crystal, symmetry, case, functional, remark, result
KWMo2Te3, No. 11, -, r²SCAN, -, shear modulus 19 GPa; E 47 GPa
In2SnSe3, No. 164, -, r2SCAN+rVV10, -, E_form -0.50 eV per atom
InAlN2, Pna21, (120) surface, r2SCAN+rVV10, -, specific surface energy 2.08 J m-2
CaCuO3(210) surface, No. 62, -, r²SCAN, -, specific surface energy 0.98 J m-2
Ti2Re3Al2, No. 139, -, r²SCAN, -, ρ_calc 11.42 g/cm3; decomposition energy ΔEd (compound minus competing phases) 111 meV/atom; cohesion energy 5.96 eV per atom; D(EF) 0.87 per eV per atom
ZnFe2O3, No. 22, -, r2SCAN+U, -, highest magnetic moment on any atom 3.29 Bohr magnetons; magnetisation μ0M 0.00 T; energy advantage of parallel spin alignment over the best alternative arrangement -122 meV per magnetic atom
PbSbTe3, No. 8, -, r²SCAN, -, ρ_calc 6.89 g/cm3; decomposition energy ΔEd (compound minus competing phases) 79 meV/atom; cohesion energy 2.62 eV per atom; D(EF) 0.36 per eV per atom
GaSiSb(103) surface, No. 92, -, r²SCAN, perhaps lowered by a distortion, specific surface energy 0.79 J m-2
Mg2MnF6, P42/mnm, temperature: 300, "Boltzmann equation in PET-OMat, on a structure that the potential relaxed and DFT didn't", without scattering by spins, "Tr(κL)/3 at 300 K (BTE, ML interatomic potential) 7.74 W m-1 K-1; highest principal lattice thermal conductivity at 300 K from the Peierls–Boltzmann equation with a machine-learned force field 8.07 W m-1 K-1; lattice contribution to the thermal conductivity at 300 K, minimized over direction (Boltzmann equation, ML interatomic potential) 7.57 W m-1 K-1; max/min LTC anisotropy at 300 K (MLIP-BTE) 1.07; orientation-averaged phonon thermal conductivity at 300 K excluding phonon-isotope scattering (BTE with MLIP force constants) 7.77 W m-1 K-1; lattice thermal conductivity κa at 300 K (Boltzmann transport, ML potential) 7.57 W m-1 K-1"
CaHf3B8, No. 191, spin-orbit: if heavy, "the bands' velocities (r2SCAN, with PBEsol's spin-orbit correction)", -, "Drude plasma energy at the r2SCAN level, with any correction for the spin-orbit interaction 4.00 eV"
Ba4Bi2O, I4mm, (112) surface, r2SCAN+rVV10, -, specific surface energy 0.64 J m-2
wurtzite AlSb, P63mc, "temperature: 300, bands: hse06, carriers: holes, doping: 19", perturbation theory (r2SCAN), -, high-frequency dielectric constant ε∞ used in the AMSET calculation 10.0
CaPd2In, No. 225, -, "r2SCAN, for the best-conducting or the mean polarisation", above a zero of ε1 at 4.41 eV that is too damped to count, lowest plasmon energy for the electric field along the most conductive direction or averaged over directions 11.65 eV
Ca4MgNi3H12, Im-3m, -, r²SCAN, -, E_form -0.43 eV per atom
Zn2InAsSe2, Imm2, -, DD-r2SCANH with spin-orbit coupling, -, "DD-r²SCANH direct–fundamental gap difference Eg,dir − Eg 0.00 eV"
ZrCuSiAs-type LaMnAsO, P4/nmm, -, r²SCAN, -, E_form -2.20 eV per atom